DFT results

Mg2In4Se3S5 [Cm] by DD-r2SCANH with spin-orbit coupling -> calculated energy gap 2.48 eV
Ca3MgGeN4 [Pnna] by HSE06, on the structure from r2SCAN -> HSE06 electronic dielectric constant 4.93
vanadium beryllium silicide VBeSi [P6_3/mmc] by r2SCAN -> largest site-resolved magnetic moment 1.10 μB, net magnetization 0.42 T, magnitude of the spin polarisation of the Fermi-level density of states 22 %
calcium cobalt oxide CaCo2O4 [Pnma] by HSE06 -> calculated energy gap 3.55 eV
Na2GeS3 [Cmc2_1] by r2SCAN -> conduction-band density of states effective mass 3.00 m_e, valence-band DOS effective mass 2.61 m_e, minimum energy separation to the next conduction band for states near the CBM 0.00 eV, minimum directional electron effective mass 1.16 m_e, electron effective mass in the heaviest direction 1.51 m_e, energy separation between the CBM and the opposite-spin conduction band edge 0.00 eV
Ga3Mo4Se10S [P321], ISPIN = 1 by r2SCAN+rVV10 -> mass density 5.82 g cm⁻³, cohesive energy per atom 4.25 eV/atom
BaGe2 [P-3m1] by r2SCAN -> formation energy from the elements -0.61 eV/atom
PbPt3O6 [Cmmm] by HSE06 -> calculated lowest direct bandgap 0.35 eV
chalcopyrite TlAgTe2 by r2SCAN+rVV10 -> shear elastic modulus 12 GPa, modulus of elasticity 32 GPa
yttrium scandium zirconium boride YScZrB6 [P6mm] by r2SCAN -> calculated energy gap 0.00 eV
MgHf3B4C2 [R-3m] by phonons alone in PBEsol, at 300 K -> 300 K mean free path of conduction electrons 14.3 nm
Rb-Sn-Bi compound RbSnBi [I-42d], (0 0 1) face by r2SCAN -> valence band maximum below the vacuum level 3.21 eV
Al4Si4C7 [R-3m], temperature: 300 by r2SCAN -> r2SCAN BTE lattice thermal conductivity along c at 300 K 44.17 W/(m K)
Li6SbTe2 [P-3m1] by r2SCAN+D4 -> largest site-resolved magnetic moment 0.10 μB, net magnetization 0.01 T, magnitude of the spin polarisation of the Fermi-level density of states 16 %
Pd-Pt-Be compound PdPtBe2 [P4/mmm] by r2SCAN -> volume 11.2 Å^3/atom
Sc7O2N5 [C2/m] by PBEsol -> formation energy from the elements -2.46 eV/atom
Ti3Nb4WC8 [R-3m] by r2SCAN -> bulk modulus B 304 GPa
Li5GeP3 [Imm2], (010) surface by r2SCAN -> valence band maximum below the vacuum level 3.85 eV
SrZn(CN2)2 [I4_1/acd] by r2SCANh -> formation energy from the elements -0.53 eV/atom
lead iron tantalum oxide Pb2FeTaO6 [R3] by r2SCAN+U, an upper bound -> E_nonpolar − E_polar 4.7 meV atom⁻¹, polarization switching barrier 4.7 meV atom⁻¹
aluminum vanadium oxide Al3VO6 [R3], temperature: 300, grain: 20 by Boltzmann equation in r2SCAN+U (remark: without scattering by spins) -> orientation-averaged phonon thermal conductivity at T = 300 K from r²SCAN+U Boltzmann transport calculations 17.17 W/(m K), κ_lat along the lowest-conductivity axis (T = 300 K, BTE, r²SCAN+U) 17.05 W/(m K), lattice thermal conductivity anisotropy κ_max/κ_min at 300 K (r2SCAN+U, BTE) 1.01, mean phonon thermal conductivity κph at 300 K and 20 nm grain size calculated using r2SCAN with a Hubbard U correction 6.8 W/(m K)
Ba3MgTe2S3 [P63/m] by r2SCAN+rVV10 -> formation energy from the elements -1.83 eV/atom
titanium tin fluoride TiSnF6 [Cc], (0 1 0) face by r2SCAN -> surface energy per unit area 0.16 J m-2
Cs-Au compound Cs2Au3 [Immm] by r2SCAN -> width of the photon-energy interval showing hyperbolic behaviour 0.44 eV, CIELAB chroma C*ab 6, L* 64, a* (CIE 1976 L*a*b*) 6, yellowness (b*) -1, smallest eigenvalue of the plasma frequency tensor 1.31 eV
Cs2GeCl2F2 [Fmm2], (110) surface by r2SCAN+rVV10 -> surface energy per unit area 0.23 J m-2
Ta10Sb5As2Te [Pm] by r2SCAN+rVV10 -> volume 20.1 Å^3/atom
X1-Lu2SiO5 by r2SCAN -> net spin moment 0.00 μB/atom
magnesium niobium oxide MgNb6O16 [Pm] by r2SCAN -> net spin moment 0.00 μB/atom
calcium gallium aluminum oxide Ca2GaAlO5 [Ima2] by r2SCAN -> mass density 4.03 g cm⁻³, energy above the convex hull of competing phases 16 meV atom⁻¹, cohesive energy per atom 5.72 eV/atom
BaPt(CN)4(1 0 1) surface [P4/mcc] by r2SCAN+rVV10 -> surface energy per unit area 0.23 J m-2
Ca3Mg6SnGeSi3(11-22) surface [P6_3] by r2SCAN (remark: may be polar) -> surface energy per unit area 0.92 J m-2
AlB2-type CrB2 by r2SCAN -> relative increase in magnetic moments upon 1% volume expansion 2.05 %